Simulation summary

## Ru3CuAl4 (Cmmm, orthorhombic)
r2SCAN results
average volume per atom: 13.3 Å³/atom

## TiMnSe4 (C2/m, monoclinic)
rVV10 results
average volume per atom: 21.9 Å³/atom

## MgSn3S2Se2 (R-3m)
SevenNet-l3i5 (machine-learned potential) results
average volume per atom: 24.4 Å³/atom

## V5Zn2Al (I4/mmm, tetragonal)
BEEF-vdW results
average volume per atom: 13.9 Å³/atom

## Ti2PtSe6 (C2/m, monoclinic), at 6 GPa
r2SCAN+D3(BJ) results
average volume per atom: 19.9 Å³/atom

## Zr2WAl2 (P4/mbm)
vdW-DF3-opt1 results
average volume per atom: 18.2 Å³/atom

## HfNbCrN3 (C2, monoclinic)
PBEsol results
average volume per atom: 10.2 Å³/atom

## CePd2Al3In5 (Cm)
PET-OMat-S (machine-learned potential) results
average volume per atom: 21.7 Å³/atom